Simulation summary

PBE run on BaAg₂ZrTe₄ in Cmm2, #35, under uniaxial strain of +3% in the [100] direction finished: energy relative to the unstrained cell = 2.528 meV/atom, uniaxial stress, positive in tension = 0.754 GPa
MS2 run on caesium chloride (CsCl) in Pm3̄m, #221, -3% biaxial strain parallel to (110) finished: energy relative to the unstrained cell = 9.059 meV/atom, mean in-plane stress, positive in tension = -1.303 GPa
r2SCAN+D3(BJ) run on AlB3N2P2 in P3m1, +2.4% biaxial strain in the (0001) plane, other dimensions held (remark: doubtful) finished: energy relative to the unstrained cell = 17.66 meV/atom
MACE-MPA-0 (machine-learned potential) run on Ag₃Cu₃Sn₂ in P6̄m2, #187, under uniaxial strain of +2.4% in the [11̄00] direction finished: energy relative to the unstrained cell = 1.389 meV/atom, uniaxial stress, positive in tension = 1.055 GPa